{"compound": "normal Si-Si bond in the near-interface region of SiO2 on (001)-oriented Si (model 3)", "system": "1.6 Å into the Si from interface 1, total charge 0, reaction: Si-Si + H2S → Si-SH + H-Si", "method": "RPBE", "remark": "one path at one site in one model; an end point may not be fully relaxed; the products have a lower arrangement; not checked against measurements", "total-energy change from initial to final state [eV]": 1.08}
{"compound": "normal Al-O bond in the near-interface region of Al2O3 on As-terminated In0.5Ga0.5As(001)", "system": "1.0 Å into the amorphous Al2O3 from interface 1, the upper As-terminated (001) face of In0.5Ga0.5As against Al2O3, total charge 0, reaction: Al-O + HCl → Al-Cl + H-O", "method": "r2SCAN+rVV10", "remark": "one path at one site in one model; the bonds that change differ from those named; an end point may not be fully relaxed; the path dips below its start; not checked against measurements", "total-energy change from initial to final state [eV]": -0.71}
{"compound": "near-interfacial Si DB (back bonds to 2 O and 1 Si) in the SiO2/Si0.75Ge0.25(110) structure with Si0.75Ge0.25 constrained in-plane to the Si lattice", "system": "1.4 Å into the amorphous SiO2 from interface 1, total charge 0, reaction: Si• + H2S → Si-SH + H", "method": "LC-ωPBE", "remark": "one path at one site in one model; the bonds that change differ from those named; the released atom ends up bonded, not free; an end point may not be fully relaxed; the path dips below its start; not checked against measurements", "total-energy change from initial to final state [eV]": -1.37}
{"compound": "intact Si–O bond near the amorphous HfO2/amorphous SiO2 interface", "system": "1.3 Å into the amorphous SiO2 from interface 1, total charge 0, reaction: among the atoms of Si-O + HCl, a step that breaks Cl-H and forms O-H and Si-Cl", "method": "r²SCAN", "remark": "one path at one site in one model; not checked against measurements", "total-energy change from initial to final state [eV]": 2.54}
{"compound": "threefold-coordinated Ga atom with one dangling bond and three N neighbours, near the interface between SiO2 and the polar faces of Al0.25Ga0.75N", "system": "0.6 Å into the Al0.25Ga0.75N from interface 1, the metal face, (0001), of Al0.25Ga0.75N against SiO2, total charge 0, reaction: among the atoms of Ga• + HF, a step that breaks F-H and forms Al-F and O-H", "method": "r²SCAN", "remark": "one path at one site in one model; an end point may not be fully relaxed; the path dips below its end; not checked against measurements", "total-energy change from initial to final state [eV]": -1.08}
{"compound": "oxygen vacancy near the a-La2O3/a-SiO2 interface", "system": "1.2 Å into the amorphous SiO2 from interface 1, total charge 0, reaction: Si-Si + H2O → Si-OH + H-Si", "method": "r²SCAN", "remark": "one path at one site in one model; the reactants have a lower arrangement; not checked against measurements", "total-energy change from initial to final state [eV]": -1.49}
{"compound": "oxygen vacancy near the a-La2O3/a-HfO2 interface", "system": "0.5 Å into the amorphous La2O3 from interface 1, total charge +2, reaction: among the atoms of H in the O vacancy + H on a nearby anion, a step that breaks La-O, La-O, La-O, La-O, La-H, Hf-O, Hf-H and O-H and forms La-H, La-O, La-O, La-O, La-H, La-H, O-H, Hf-O and Hf-H", "method": "r²SCAN", "remark": "one path at one site in one model; may include a change elsewhere in the stack; the reactants have a lower arrangement; not checked against measurements", "total-energy change from initial to final state [eV]": -0.14}
{"compound": "a Si dangling bond (backed by one Ge, one O and one Si) near the interface of HfO2/SiO2 on Si0.75Ge0.25(001) strained to Si", "system": "0.6 Å into the Si0.75Ge0.25 from interface 1, the upper (001) face of Si0.75Ge0.25 against SiO2, total charge 0, reaction: Si• + H2O → Si-OH + H", "method": "HSE06", "remark": "one path at one site in one model; the released atom ends up bonded, not free; an end point may not be fully relaxed; the path dips below its start; the path dips below its end; the products have a lower arrangement; not checked against measurements", "total-energy change from initial to final state [eV]": -0.16}
{"compound": "Ge3≡Ge• dangling bond near the SiO2/Ge(001) interface", "system": "0.7 Å into the Ge from interface 1, total charge 0, reaction: Ge• + HCl → Ge-Cl + H", "method": "r2SCAN+rVV10", "remark": "one path at one site in one model; the released atom ends up bonded, not free; an end point may not be fully relaxed; the reactants have a lower arrangement; not checked against measurements", "total-energy change from initial to final state [eV]": -0.37}
{"compound": "intact Hf–O bond close to the HfO2/Si(001) interface", "system": "1.7 Å into the amorphous HfO2 from interface 1, the upper (001) face of Si against HfO2, total charge 0, reaction: among the atoms of Hf-O + H2O, a step that breaks Si-O, Hf-O and O-H and forms Si-O, Si-O and O-H", "method": "RPBE", "remark": "one path at one site in one model; not checked against measurements", "total-energy change from initial to final state [eV]": 1.33}
{"compound": "V_O near the Al2O3/GaN(0001) interface", "system": "1.7 Å into the amorphous Al2O3 from interface 2, the N face, (000-1), of GaN against Al2O3, total charge +1, reaction: H in the O vacancy → the vacancy + H on a nearby anion", "method": "HSE06", "remark": "one path at one site in one model; an end point may not be fully relaxed; the path dips below its end; not checked against measurements", "total-energy change from initial to final state [eV]": 2.63}
{"compound": "near-interface V_O, SiO2 on the polar faces of GaN", "system": "3.0 Å into the amorphous SiO2 from interface 1, the Ga face, (0001), of GaN against SiO2, total charge 0, reaction: among the atoms of Si-Si + a free H atom, a step that breaks Ga-O and forms Si-H", "method": "RPBE", "remark": "one path at one site in one model; the start was held apart, and is no minimum; not checked against measurements", "total-energy change from initial to final state [eV]": -0.57}